Computed values

Compound & Case & Theory & Zero-point energy E_ZP [eV] \\
\hline
gaseous BMe(OMe) & name: methoxo(methyl)boron & ωB97X-D3(BJ) & 2.226 \\
gaseous HfCl3(SMe) & name: trichloro(methanethiolato)hafnium & ωB97X-D3(BJ) & 1.170 \\